Relaxed structures from a DFT study of the aqueous cleavage of the Zn-O bond of Zn(OH)(H2O)2-OSn(OH)3 (a cluster model of an oxide of In, Ga, Zn or Sn, such as IGZO or ITO) by acid hydrolysis with H3O⁺; 3 further explicit waters, hydrolysis

They can include metastable forms and fragments. Learned potentials proposed many of the starting structures.

The products' complex (17 H, 11 O, 1 Sn and 1 Zn atoms, charge +1, singlet), relaxed in B3LYP-D4 in a continuum of water:
30
pbc="F F F"
O 0.148 1.567 -4.092
Sn -0.534 0.062 -2.886
O -1.313 -0.755 -4.551
O -1.532 1.337 -1.651
O 1.32 -0.468 -2.239
Zn 0.265 0.013 1.65
O -1.359 -1.047 0.884
O -0.069 1.734 0.509
O -1.313 -1.423 -1.677
O 1.893 1.052 2.616
O -0.996 0.88 3.182
O 1.663 -0.826 0.335
O 0.589 -1.602 3.055
H 0.611 2.239 -3.568
H -1.8 -1.565 -4.328
H 1.74 1.242 3.556
H -2.212 -0.632 1.08
H 0.75 2.154 0.203
H -0.633 1.598 -0.311
H -1.341 -1.191 -0.122
H -0.926 -2.289 -1.881
H 2.742 0.581 2.583
H -1.629 2.205 -2.074
H 1.759 -1.784 0.449
H -1.489 0.23 3.707
H -1.665 1.491 2.835
H 2.01 0.079 -2.649
H 1.526 -0.678 -0.652
H 1.517 -1.741 3.305
H 0.279 -2.464 2.732
